Within r²SCAN, a freestanding 0.77 nm thick membrane with (100) surface orientation, made of NiSi (space group Pnma) (12-atomic-layer slab, both surfaces Si-terminated, unrelaxed spacing of 0.87 Å to the subsurface Ni layer, ordered H adlayer (5.4 atoms/nm²) on the top surface, T = 300 K, transport along [010]) (remark: not checked against measurements) is found to have a G_ball/W (ΔE_F = -0.2 eV) of 6.53 G₀/nm, a G_ball/W (ΔE_F = -0.1 eV) of 6.39 G₀/nm, a G_ball/W (ΔE_F = +0.1 eV) of 5.26 G₀/nm and a G_ball/W (ΔE_F = +0.2 eV) of 4.00 G₀/nm.
A free-standing 0.69 nm thick (110) film of PtAl (space group P213) (12 atomic layers, both faces Al-terminated and cut 0.65 Å above the next Al/Pt layer, 300 K, current along [1-10]) was studied in RPBE on rescaled r²SCAN geometries (remark: not checked against measurements), where its G_ball/W (ΔE_F = -0.2 eV) equals 5.07 G₀/nm, its G_ball/W (ΔE_F = -0.1 eV) equals 4.45 G₀/nm, its G_ball/W (ΔE_F = +0.1 eV) equals 4.84 G₀/nm and its G_ball/W (ΔE_F = +0.2 eV) equals 4.49 G₀/nm.
Within r²SCAN on rescaled PBEsol geometries, a freestanding 1.4 nm thick membrane with (111) surface orientation, made of Co (space group Fm-3m) (thickness 7 ML, temperature 300 K, current direction [1-21]) (remark: not checked against measurements) is found to have a width-normalised Sharvin conductance G_Sh/W of 20.0 G₀/nm, a Sharvin conductance per unit cross section G_Sh/A of 1.09 ×10¹⁵ S/m², a conductance per unit cross section relative to bulk in the ballistic limit of 0.863, a conductivity relative to bulk at the same constant relaxation time of 0.864 and a majority-spin fraction of the ballistic conductance of 49 %.
A free-standing 1.05 nm thick (110) film of RhAl (space group Pm-3m) (5 atomic layers, with 8 N atoms/nm² adsorbed in an ordered layer on the top face, 300 K, current along [1-10]) was studied in r²SCAN (remark: not checked against measurements; magnetic here, unlike the bulk, perhaps spuriously; functionals differ widely on its moments; the adsorbed layer is unstable against desorbing as molecules), where its width-normalised Sharvin conductance G_Sh/W equals 4.89 G₀/nm, its Sharvin conductance per unit cross section G_Sh/A equals 0.360 ×10¹⁵ S/m², its conductance per unit cross section relative to bulk in the ballistic limit equals 0.875, its conductivity relative to bulk at the same constant relaxation time equals 0.669, its majority-spin fraction of the ballistic conductance equals 38 % and its ballistic conductance relative to the clean film along the same crystal direction equals 0.929.
Within RPBE on rescaled r²SCAN geometries, a freestanding 1.21 nm thick membrane with (100) surface orientation, made of TaAs (space group I41md) (thickness 7 ML, temperature 300 K, current direction [010]) (remark: not checked against measurements; functionals differ widely on its moments) is found to have a width-normalised Sharvin conductance G_Sh/W of 2.94 G₀/nm, a Sharvin conductance per unit cross section G_Sh/A of 0.187 ×10¹⁵ S/m², a conductance per unit cross section relative to bulk in the ballistic limit of 4.62, a conductivity relative to bulk at the same constant relaxation time of 2.37 and a majority-spin fraction of the ballistic conductance of 51 %.
A freestanding 1.76 nm thick membrane with (100) surface orientation, made of Pt (space group Fm-3m) (thickness 9 ML, temperature 300 K, current direction [001]) was studied in PBEsol + non-self-consistent spin-orbit coupling (remark: not checked against measurements), where its width-normalised Sharvin conductance G_Sh/W equals 30.5 G₀/nm, its Sharvin conductance per unit cross section G_Sh/A equals 1.34 ×10¹⁵ S/m², its conductance per unit cross section relative to bulk in the ballistic limit equals 0.762 and its conductivity relative to bulk at the same constant relaxation time equals 0.561.
A freestanding 0.7 nm thick membrane with (10-10) surface orientation, made of Ru (space group P63/mmc) (6-atomic-layer film at 300 K, current flow parallel to [0001], two Ru-terminated surfaces with a first interlayer distance of 0.78 Å as cleaved, 8.7 O adatoms per nm² in an ordered array on the upper one) was studied in r²SCAN (remark: not checked against measurements; magnetic here, unlike the bulk, perhaps spuriously; functionals differ widely on its moments), where its G_ball/W (ΔE_F = -0.2 eV) equals 6.03 G₀/nm, its G_ball/W (ΔE_F = -0.1 eV) equals 6.63 G₀/nm, its G_ball/W (ΔE_F = +0.1 eV) equals 6.21 G₀/nm and its G_ball/W (ΔE_F = +0.2 eV) equals 6.55 G₀/nm.
Within r²SCAN, a freestanding 0.37 nm thick membrane with (101) surface orientation, made of Al2Cu (space group I4/mcm) (6-atomic-layer slab, both surfaces Al-terminated, unrelaxed spacing of 0.34 Å to the subsurface Cu layer, T = 300 K, transport along [010]) (remark: not checked against measurements) is found to have a G_ball/W (ΔE_F = -0.2 eV) of 5.03 G₀/nm, a G_ball/W (ΔE_F = -0.1 eV) of 4.61 G₀/nm, a G_ball/W (ΔE_F = +0.1 eV) of 4.18 G₀/nm and a G_ball/W (ΔE_F = +0.2 eV) of 4.11 G₀/nm.
A free-standing 0.2 nm thick (110) film of CoAl (space group Pm-3m) (1 atomic layer, 300 K, current along [001]) was studied in RPBE on rescaled PBEsol geometries (remark: not checked against measurements), where its width-normalised Sharvin conductance G_Sh/W equals 2.40 G₀/nm, its Sharvin conductance per unit cross section G_Sh/A equals 0.914 ×10¹⁵ S/m², its conductance per unit cross section relative to bulk in the ballistic limit equals 1.96, its conductivity relative to bulk at the same constant relaxation time equals 1.75 and its majority-spin fraction of the ballistic conductance equals 56 %.
A freestanding 2.99 nm thick membrane with (100) surface orientation, made of Nb (space group Im-3m) (thickness 18 ML, temperature 300 K, current direction [001]) was studied in r²SCAN (remark: not checked against measurements), where its width-normalised Sharvin conductance G_Sh/W equals 55.2 G₀/nm, its Sharvin conductance per unit cross section G_Sh/A equals 1.43 ×10¹⁵ S/m², its conductance per unit cross section relative to bulk in the ballistic limit equals 0.750 and its conductivity relative to bulk at the same constant relaxation time equals 0.631.
Within PBEsol + non-self-consistent spin-orbit coupling on rescaled r²SCAN geometries, a free-standing 0.62 nm thick (110) film of RuSi (space group Pm-3m) (3 atomic layers, 300 K, current along [1-10]) (remark: not checked against measurements) is found to have a G_ball/W (ΔE_F = -0.2 eV) of 6.81 G₀/nm, a G_ball/W (ΔE_F = -0.1 eV) of 6.65 G₀/nm, a G_ball/W (ΔE_F = +0.1 eV) of 5.74 G₀/nm and a G_ball/W (ΔE_F = +0.2 eV) of 5.11 G₀/nm.
A free-standing 1.18 nm thick (001) film of NbAs (space group I41md) (8 atomic layers, unlike faces with the top one Nb-terminated, with 8.3 Cl atoms/nm² adsorbed in an ordered layer on the top face, 300 K, current along the more conductive in-plane <100> axis) was studied in RPBE on rescaled r²SCAN geometries (remark: not checked against measurements), where its G_ball/W (ΔE_F = -0.2 eV) equals 8.45 G₀/nm, its G_ball/W (ΔE_F = -0.1 eV) equals 8.44 G₀/nm, its G_ball/W (ΔE_F = +0.1 eV) equals 5.52 G₀/nm and its G_ball/W (ΔE_F = +0.2 eV) equals 3.50 G₀/nm.
Within r²SCAN, a freestanding 1.82 nm thick membrane with (100) surface orientation, made of Ta (space group Im-3m) (thickness 11 ML, temperature 300 K, current direction [011]) (remark: not checked against measurements) is found to have a width-normalised Sharvin conductance G_Sh/W of 27.1 G₀/nm, a Sharvin conductance per unit cross section G_Sh/A of 1.15 ×10¹⁵ S/m², a conductance per unit cross section relative to bulk in the ballistic limit of 0.678 and a conductivity relative to bulk at the same constant relaxation time of 0.568.
A free-standing 1.12 nm thick (110) film of W (space group Im-3m) (5 atomic layers, 300 K, current along [1-1-1]) was studied in PBEsol + non-self-consistent spin-orbit coupling on rescaled r²SCAN geometries (remark: not checked against measurements), where its G_ball/W (ΔE_F = -0.2 eV) equals 14.9 G₀/nm, its G_ball/W (ΔE_F = -0.1 eV) equals 15.2 G₀/nm, its G_ball/W (ΔE_F = +0.1 eV) equals 17.4 G₀/nm and its G_ball/W (ΔE_F = +0.2 eV) equals 18.1 G₀/nm.
Within PBEsol on rescaled r²SCAN geometries, a freestanding 0.61 nm thick membrane with (111) surface orientation, made of CoSi2 (space group Fm-3m) (6-atomic-layer slab, both surfaces Si-terminated, unrelaxed spacing of 0.77 Å to the subsurface Co layer, ordered Cl adlayer (8.2 atoms/nm²) on the top surface, T = 300 K, transport along [1-21]) (remark: not checked against measurements) is found to have a G_ball/W (ΔE_F = -0.2 eV) of 5.43 G₀/nm, a G_ball/W (ΔE_F = -0.1 eV) of 4.87 G₀/nm, a G_ball/W (ΔE_F = +0.1 eV) of 3.64 G₀/nm and a G_ball/W (ΔE_F = +0.2 eV) of 3.46 G₀/nm.
A freestanding 1.07 nm thick membrane with (111) surface orientation, made of AlNi (space group Pm-3m) (13 atomic layers thick, Al-terminated top and bottom, top side covered with 7.1 ordered O adatoms per nm², current in the [10-1] direction at 300 K) was studied in PBEsol on rescaled r²SCAN geometries (remark: not checked against measurements), where its width-normalised Sharvin conductance G_Sh/W equals 7.57 G₀/nm, its Sharvin conductance per unit cross section G_Sh/A equals 0.546 ×10¹⁵ S/m², its conductance per unit cross section relative to bulk in the ballistic limit equals 0.529, its conductivity relative to bulk at the same constant relaxation time equals 0.491 and its ballistic conductance relative to the clean film along the same crystal direction equals 0.799.
A free-standing 0.24 nm thick (111) film of Al3Sc (space group Pm-3m) (1 atomic layer, 300 K, current along [10-1]) was studied in PBEsol on rescaled r²SCAN geometries (remark: not checked against measurements), where its G_ball/W (ΔE_F = -0.2 eV) equals 3.69 G₀/nm, its G_ball/W (ΔE_F = -0.1 eV) equals 3.15 G₀/nm, its G_ball/W (ΔE_F = +0.1 eV) equals 1.78 G₀/nm and its G_ball/W (ΔE_F = +0.2 eV) equals 1.77 G₀/nm.
Within PBEsol + non-self-consistent spin-orbit coupling on rescaled r²SCAN geometries, a free-standing 0.46 nm thick (111) film of Mo3Al (space group Pm-3n) (7 atomic layers, both faces Al-terminated, 300 K, current along [10-1]) (remark: not checked against measurements) is found to have a width-normalised Sharvin conductance G_Sh/W of 2.56 G₀/nm, a Sharvin conductance per unit cross section G_Sh/A of 0.429 ×10¹⁵ S/m², a conductance per unit cross section relative to bulk in the ballistic limit of 0.891 and a conductivity relative to bulk at the same constant relaxation time of 0.319.
A freestanding 0.41 nm thick membrane with (100) surface orientation, made of Ag (space group Fm-3m) (thickness 2 ML, temperature 300 K, current direction [001]) was studied in PBEsol + non-self-consistent spin-orbit coupling on rescaled r²SCAN geometries (remark: not checked against measurements), where its G_ball/W (ΔE_F = -0.2 eV) equals 5.18 G₀/nm, its G_ball/W (ΔE_F = -0.1 eV) equals 5.30 G₀/nm, its G_ball/W (ΔE_F = +0.1 eV) equals 5.50 G₀/nm and its G_ball/W (ΔE_F = +0.2 eV) equals 5.60 G₀/nm.
Within PBEsol on rescaled r²SCAN geometries, a freestanding 0.76 nm thick membrane with (100) surface orientation, made of Rh (space group Fm-3m) (4-atomic-layer slab, ordered N adsorption on the top side at a coverage of 6.9 × 10¹⁴ atoms/cm², conduction along [011] at 300 K) (remark: not checked against measurements) is found to have a G_ball/W (ΔE_F = -0.2 eV) of 13.3 G₀/nm, a G_ball/W (ΔE_F = -0.1 eV) of 14.5 G₀/nm, a G_ball/W (ΔE_F = +0.1 eV) of 11.9 G₀/nm and a G_ball/W (ΔE_F = +0.2 eV) of 12.9 G₀/nm.
Within r²SCAN, a freestanding 0.96 nm thick membrane with (100) surface orientation, made of Ir (space group Fm-3m) (thickness 5 ML, temperature 300 K, current direction [001]) (remark: not checked against measurements) is found to have a G_ball/W (ΔE_F = -0.2 eV) of 21.4 G₀/nm, a G_ball/W (ΔE_F = -0.1 eV) of 21.3 G₀/nm, a G_ball/W (ΔE_F = +0.1 eV) of 21.6 G₀/nm and a G_ball/W (ΔE_F = +0.2 eV) of 22.1 G₀/nm.
Within r²SCAN, a free-standing 0.51 nm thick (10-10) film of TaN (space group P-6m2) (4 atomic layers, unlike faces with the top one Ta-terminated, 300 K, current along [1-210]) (remark: not checked against measurements; a lower magnetic state may have been missed) is found to have a width-normalised Sharvin conductance G_Sh/W of 4.86 G₀/nm, a Sharvin conductance per unit cross section G_Sh/A of 0.741 ×10¹⁵ S/m², a conductance per unit cross section relative to bulk in the ballistic limit of 20.7 and a conductivity relative to bulk at the same constant relaxation time of 23.0.
Within PBEsol on rescaled r²SCAN geometries, a free-standing 1.78 nm thick (110) film of Mo (space group Im-3m) (8 atomic layers, 300 K, current along [001]) (remark: not checked against measurements) is found to have a width-normalised Sharvin conductance G_Sh/W of 32.2 G₀/nm, a Sharvin conductance per unit cross section G_Sh/A of 1.41 ×10¹⁵ S/m², a conductance per unit cross section relative to bulk in the ballistic limit of 1.07 and a conductivity relative to bulk at the same constant relaxation time of 0.928.
A freestanding 2.33 nm thick membrane with (100) surface orientation, made of TiN (space group Fm-3m) (thickness 11 ML, temperature 300 K, current direction [001]) was studied in PBEsol on rescaled r²SCAN geometries (remark: not checked against measurements), where its width-normalised Sharvin conductance G_Sh/W equals 33.3 G₀/nm, its Sharvin conductance per unit cross section G_Sh/A equals 1.12 ×10¹⁵ S/m², its conductance per unit cross section relative to bulk in the ballistic limit equals 0.985 and its conductivity relative to bulk at the same constant relaxation time equals 0.925.